First-principles data

K2NbS3 (space group C2/m) by r²SCAN => volume 27.2 Å³/atom